## AlYSe3 [Pm, No. 6], (20-1) surface plane, terminated by AlSe (out of AlSe2), with Se beneath, from the bulk band edges
HSE results
E_vac − E_VBM: 6.69 eV

## Ag2GeTe2Se [Cmc2_1, No. 36], (100) surface plane, Te-terminated, with Ag beneath, from the bulk band edges
HSE results
E_vac − E_VBM: 5.26 eV

## LiPdGaF6 [P-31c], (10-10) surface, ending in half a plane of Pd2F4 over LiGaF4, from the bulk band edges
r²SCAN results
E_vac − E_VBM: 7.89 eV

## CoAgPO4 [P-1, No. 2], (100) surface plane, O-terminated, with O and AgP beneath, from the bulk band edges
HSE results
E_vac − E_VBM: 7.41 eV

## cubic HfP2O7 [Pa-3, No. 205], (100) surface plane, O-terminated, with P beneath, from the bulk band edges
HSE results
E_vac − E_VBM: 10.92 eV

## Li8SiO6 [P6_3cm, No. 185], (10-10) surface plane, Li-terminated, with LiO beneath, from the bulk band edges
HSE results
E_vac − E_VBM: 5.66 eV

## MoGd6O12 [R-3, No. 148], (21-34) surface plane, GdO2-terminated, with Gd4MoO8 beneath, from the bulk band edges
r²SCAN results
E_vac − E_VBM: 5.33 eV

## NaGa(NH2)4 [P21/c], (010) surface, ending in 2 H (out of N6H4) over N (out of NaGaNH2), 2 H, H, NaGaH2 (out of NaGaNH2), H, N6H2 (out of N6H4), H and NaGaNH2, from the bulk band edges
HSE results
E_vac − E_VBM: 6.44 eV

## CaFeOSe [Pnma], (001) surface, ending in Ca over Se, from the bulk band edges
r²SCAN results
E_vac − E_VBM: 3.41 eV

## DyAsTe [Pnma], (101) surface, ending in DyTe over Te, from the bulk band edges
HSE results
remark: 4f levels left out
E_vac − E_VBM: 4.31 eV

## Ba2SiS4 [Pnma, No. 62], (001) surface plane, Ba-terminated, with 2 S, BaS2, Si, Si and BaS beneath, from the bulk band edges
HSE results
E_vac − E_VBM: 5.12 eV

## Ruddlesden-Popper SnSr2O4 [I4/mmm, No. 139], (001) surface plane, O-terminated, with Sr beneath, from the bulk band edges
HSE results
E_vac − E_VBM: 5.33 eV

## Ga4AsP3 [P-43m, No. 215], (100) surface plane, terminated by half a layer of Ga, with AsP beneath, from the bulk band edges
HSE results
E_vac − E_VBM: 5.13 eV

## BiYCaSrO6 [P-1, No. 2], (100) surface plane, O-terminated, with O and O beneath, from the bulk band edges
HSE results
E_vac − E_VBM: 6.89 eV

## CdHgTe2 [Pmn2_1, No. 31], (100) surface plane, CdHgTe2-terminated, with CdHgTe2 beneath, from the bulk band edges
r²SCAN+rVV10 results
E_vac − E_VBM: 5.17 eV

## MgCN2 [R-3m, No. 166], (10-14) surface plane, N-terminated, with MgC beneath, from the bulk band edges
r²SCAN results
E_vac − E_VBM: 6.31 eV

## chalcopyrite SnMgP2, (110) surface plane, SnMgP2-terminated, with SnMgP2 beneath, from the bulk band edges
r²SCAN results
E_vac − E_VBM: 5.61 eV

## C18H16CdN14O2 [P-1, No. 2], (2-10) surface plane, H-terminated, with H3N beneath, from the bulk band edges
r²SCAN+rVV10 results
E_vac − E_VBM: 6.34 eV

## Mo2CaSrO8 [I-4m2, No. 119], (110) surface plane, terminated by 2 O, with SrMo beneath, from the bulk band edges
r²SCAN results
E_vac − E_VBM: 7.81 eV

## stannite HgCu2GeS4, (101) surface plane, terminated by half a layer of Hg, with S beneath, from the bulk band edges
HSE results
E_vac − E_VBM: 5.49 eV

## ReBa2O5 [Pnma, No. 62], (100) surface plane, terminated by BaO2 (out of BaReO2), with O, Re (out of BaReO2) and BaO beneath, from the bulk band edges
r²SCAN results
E_vac − E_VBM: 2.39 eV

## Sb2TeSe2 [R-3m, No. 166], (0001) surface plane, Se-terminated, with Sb beneath, from the bulk band edges
r²SCAN+rVV10 results
E_vac − E_VBM: 5.29 eV

## Ta3LaO9 [Pnma, No. 62], (100) surface plane, Ta2O3-terminated, with O beneath, from the bulk band edges
r²SCAN results
E_vac − E_VBM: 6.06 eV

## calcite-type ScBO3, (10-14) surface plane, O-terminated, with ScBO beneath, from the bulk band edges
r²SCAN results
E_vac − E_VBM: 7.57 eV